Calculated properties

formula  system  theory  remark  smallest bond length d(Al–O) [Å]  d_max(Al–O) [Å]  surface–adsorbate Al–N bond length [Å]
bare (0001) surface of α-Al2O3  surface Al atom (bonded to 3 O, and to N of the adsorbate; 0.4 Å above the adsorbate-free surface's top heavy atom) beside intact adsorbed SiH2(NMe2)2, surface coverage 0.73 nm⁻²  r2SCAN+rVV10  partly dissociated, with a bond stretched by over 18%; a bond of the surface opens  1.70  1.85  1.87